{"formula": "NaCl (table salt)", "case": "neutral sodium vacancy defect, 54-site supercell, μ_Cl at the Cl-rich limit", "xc": "PBEsol+D3(BJ)", "E_form [eV]": 1.09}
{"formula": "C1 Ga2 O1", "sg": "P3m1, trigonal", "case": "neutral oxygen vacancy defect, vs. pure elements, 36 atoms/cell", "xc": "MS2", "remark": "doubtful: it includes the strain energy of another functional's geometry", "E_form [eV]": 4.46}
{"formula": "L12 Ni3Pd", "case": "neutral palladium antisite on the nickel site, 32-site supercell, μ_Pd at the Pd-rich limit", "xc": "PBE", "E_form [eV]": 0.17}
{"formula": "zinc-blende AlAs", "sg": "F-43m", "case": "neutral As vacancy, 32-atom cell, As-rich", "xc": "PBE+D3(BJ)", "remark": "doubtful", "E_form [eV]": 4.23}
{"formula": "GeC", "sg": "Imm2", "case": "neutral Ge vacancy (site 2 of 3), 30-atom cell, Ge-rich", "xc": "SevenNet-l3i5 (machine-learned potential)", "E_form [eV]": 0.21}
{"formula": "CaCuP", "sg": "P63/mmc", "case": "neutral Ca vacancy, 24-atom cell, from the pure elements", "xc": "LAK", "remark": "doubtful: it includes the strain energy of another functional's geometry", "E_form [eV]": 3.00}
{"formula": "ordered GeS0.5Te0.5", "sg": "Pm, monoclinic", "case": "neutral sulfur vacancy defect, vs. pure elements, 32 atoms/cell", "xc": "PBEsol", "E_form [eV]": 1.86}
{"formula": "As1 Cd2 Mg1 P1", "sg": "P3m1, trigonal", "case": "neutral cadmium interstitial, vs. pure elements, 30 atoms/cell", "xc": "PET-OMat-S (machine-learned potential)", "E_form [eV]": 1.64}
{"formula": "ordered W0.25Mo0.75Se0.5Te1.5", "case": "neutral molybdenum vacancy defect (next to 2 Mo, 1 Se and 5 Te) in a sheet, vs. pure elements, 24 atoms/cell", "xc": "PET-OMat-S (machine-learned potential)", "remark": "doubtful: it includes the strain energy of another functional's geometry", "E_form [eV]": 2.36}
{"formula": "α-PbO2", "sg": "Pbcn", "case": "neutral H interstitial, 24-atom cell, Pb-rich", "xc": "LDA", "remark": "doubtful: it includes the strain energy of another functional's geometry", "E_form [eV]": -1.95}
{"formula": "ordered In0.375Ga0.625As", "sg": "Amm2, orthorhombic", "case": "neutral gallium vacancy defect (site 3 of 3), vs. pure elements, 32 atoms/cell", "xc": "LDA", "E_form [eV]": 3.19}
{"formula": "Ag1 S3 Ta1", "sg": "Cmcm, orthorhombic", "case": "neutral silver vacancy defect, vs. pure elements, 30 atoms/cell", "xc": "r²SCAN", "remark": "doubtful: it includes the strain energy of another functional's geometry", "E_form [eV]": 0.56}
{"formula": "inverse spinel magnesium gallate", "sg": "Imma, orthorhombic", "case": "neutral gallium vacancy defect (4-fold site), vs. pure elements, 28 atoms/cell", "xc": "PBE", "E_form [eV]": 9.28}
{"formula": "Mg1 O3 Zn2", "sg": "R3, rhombohedral", "case": "neutral oxygen vacancy defect (site 4 of 4), vs. pure elements, 24 atoms/cell", "xc": "r²SCAN", "E_form [eV]": 4.27}
{"formula": "TaC (tantalum monocarbide)", "sg": "P63/mmc, hexagonal", "case": "neutral tantalum interstitial, 32-site supercell, μ_C at the C-rich limit", "xc": "PET-OMat-S (machine-learned potential)", "E_form [eV]": 5.25}
{"formula": "Nb1 O6 Ta1 Ti1", "sg": "C2/m, monoclinic", "case": "neutral tantalum vacancy defect (site 2 of 2), vs. pure elements, 36 atoms/cell", "xc": "PBE", "remark": "doubtful: it includes the strain energy of another functional's geometry", "E_form [eV]": 2.65}